DFT results

formula  symmetry  theory  largest long-lived d-shell local moment in the paramagnetic state [μB]  largest unscreened (instantaneous) d-shell local moment [μB]  quasiparticle mass renormalisation
orthorhombic ScNiAl2  Cmcm  PBEsol+DMFT  0.000  0.972  1.040